{"compound": "NbTi2Si2C5", "space_group": "No. 156", "system": "C_{Si} (q = 0) defect (site 1 of 2), 30-atom cell", "method": "DFT (r2SCAN)", "average outward movement of the atoms coordinating the defect site [Å]": -0.244, "maximum displacement of a host atom from its unrelaxed position [Å]": 0.362}
{"compound": "Co6NiSi7", "space_group": "No. 12", "system": "V_{Co} (q = 0) defect (site 1 of 3), 28-atom cell", "method": "DFT (PBEsol)", "average outward movement of the atoms coordinating the defect site [Å]": -0.065, "maximum displacement of a host atom from its unrelaxed position [Å]": 0.101}
{"compound": "HfInSe2", "space_group": "No. 160", "system": "V_{Hf} (q = 0) defect, 28-atom cell", "method": "DFT (PBEsol)", "average outward movement of the atoms coordinating the defect site [Å]": -0.060, "maximum displacement of a host atom from its unrelaxed position [Å]": 0.576}
{"compound": "K2MnI5", "space_group": "No. 107", "system": "V_{I} (q = 0) defect (1-fold site), 32-atom cell", "method": "DFT (r2SCAN)", "average outward movement of the atoms coordinating the defect site [Å]": 0.165, "maximum displacement of a host atom from its unrelaxed position [Å]": 0.261}
{"compound": "YPt2Ge", "space_group": "P63/mmc", "system": "neutral Pt vacancy, 32-atom cell", "method": "DFT (r2SCAN)", "average outward movement of the atoms coordinating the defect site [Å]": -0.017, "maximum displacement of a host atom from its unrelaxed position [Å]": 0.132}
{"compound": "sulvanite-type copper vanadium selenide", "system": "neutral vanadium-on-copper antisite defect, 32-atom cell", "method": "DFT (PBEsol)", "average outward movement of the atoms coordinating the defect site [Å]": 0.011, "maximum displacement of a host atom from its unrelaxed position [Å]": 0.039}
{"compound": "Mg13Co", "space_group": "C2/m", "system": "neutral Mg vacancy (site 1 of 5), 28-atom cell", "method": "DFT (r2SCAN)", "average outward movement of the atoms coordinating the defect site [Å]": -0.094, "maximum displacement of a host atom from its unrelaxed position [Å]": 0.714}
{"compound": "Cs2IrOCl5", "space_group": "No. 63", "system": "V_{Ir} (q = 0) defect, 36-atom cell", "method": "DFT (PBEsol)", "average outward movement of the atoms coordinating the defect site [Å]": -1.404, "maximum displacement of a host atom from its unrelaxed position [Å]": 1.606}
{"compound": "HfTi7C2N2", "space_group": "No. 25", "system": "N_{C} (q = 0) defect (site 1 of 2), 36-atom cell", "method": "DFT (r2SCAN)", "average outward movement of the atoms coordinating the defect site [Å]": -0.022, "maximum displacement of a host atom from its unrelaxed position [Å]": 0.033}
{"compound": "MgVSiO5", "space_group": "No. 9", "system": "Si_{V} (q = 0) defect, 32-atom cell", "method": "DFT (r2SCAN)", "average outward movement of the atoms coordinating the defect site [Å]": -0.154, "maximum displacement of a host atom from its unrelaxed position [Å]": 0.620}
{"compound": "MgCd4HgS6", "space_group": "No. 8", "system": "V_{S} (q = 0) defect (site 2 of 6), 36-atom cell", "method": "hybrid DFT (HSE06)", "average outward movement of the atoms coordinating the defect site [Å]": -0.056, "maximum displacement of a host atom from its unrelaxed position [Å]": 1.242}
{"compound": "Hf3Ti4TaN8", "space_group": "No. 166", "system": "Ti_{Hf} (q = 0) defect, 32-atom cell", "method": "DFT (r2SCAN)", "average outward movement of the atoms coordinating the defect site [Å]": -0.029, "maximum displacement of a host atom from its unrelaxed position [Å]": 0.092}